{"formula": "a Ga vacancy with added 2 H near the interface of amorphous HfO2 on amorphous InGa3Zn2O8", "case": "3.0 Å into the amorphous InGa3Zn2O8 from interface 1", "xc": "HSE06", "remark": "one site in one model; the defect moves or rebonds away from this site; includes a wider rearrangement of the stack; the passivant doesn't stay bonded at the defect; an unsure charge correction; not checked against measurements", "E_b (positive = bound) vs. 2 isolated interstitial H atoms 4.9 Å into a-InGa3Zn2O8, E_F at the VBM of a-InGa3Zn2O8 [eV]": -1.92}